lead fluoride sulfate in C2/c, No. 15 | r²SCAN+rVV10 | net spin moment: 0.00 Bohr magnetons per atom
Rh5B2 in C2/c | r2SCAN | bulk modulus B: 272 GPa